{"formula": "orthorhombic W₂TeSeI₂", "sg": "Imm2, #44", "xc": "r2SCAN", "average volume per atom [Å³/atom]": 26.1}
{"formula": "orthorhombic AgHF₃", "sg": "Pnma, #62", "case": "double counting: following, kelvin: 600", "xc": "PBEsol+DMFT at 600 K, paramagnetic", "theoretical paramagnetic-phase band gap from dynamical mean-field theory [eV]": 4.0, "largest dynamically screened local magnetic moment along a single axis in the paramagnetic phase (DMFT) [Bohr magnetons]": 0.9, "maximum DMFT instantaneous local moment √⟨m_z²⟩ [Bohr magnetons]": 0.95}